Computed values

Calculations on tetragonal Sn(101) on top of cubic BAs(111)B with r2SCAN+rVV10 with HSE06 band edges (remark: this method failed a lab check: a barrier's change between two metals on one substrate) yield an n-type Schottky barrier of 1.46 eV and a p-type Schottky barrier of 0.29 eV.
Calculations on hexagonal Tc(0001) on top of cubic RuSi(110) with r2SCAN+rVV10 with HSE06 band edges (remark: this method failed a lab check: a barrier's change between two metals on one substrate) yield an n-type Schottky barrier of 0.44 eV and a p-type Schottky barrier of 0.26 eV.
With r2SCAN with HSE06 band edges, we obtain for a PtCoO2/Ge(110) Schottky contact (remark: this method failed its lab check) an n-type Schottky barrier of 0.37 eV and a p-type Schottky barrier of 0.29 eV.
With r2SCAN+rVV10 with HSE06 band edges, we obtain for cubic TiW(110) [bcc (110)] on top of cubic CdTe(110) (remark: this method failed a lab check: a barrier's change between two metals on one substrate) an n-type Schottky barrier of -0.26 eV and a p-type Schottky barrier of 1.55 eV.